Computed values

r²SCAN run on Co6B in Pbcm finished: volume per atom = 10 Å3/atom
r2SCAN+DMFT at 600 K with J = 0.72 eV and a fixed double counting, paramagnetic run on Mo₂Mn₄Al₃C₃ in Cmcm, j: 0.72, double counting: fixed, bands: r2scan, kelvin: 600 finished: E_g (DMFT, paramagnetic) = 0.0 eV, maximum single-axis long-lived local moment of the paramagnetic phase from DMFT = 0.82 μB, largest equal-time local moment along one axis in DMFT = 2.10 μB
r²SCAN run on Nb2MnAl5 in P4/nmm finished: magnetic moment per atom = 0.0 Bohr magnetons per atom
r²SCAN run on Cu₃GeO₅ in P1̄ finished: volume per atom = 10 Å3/atom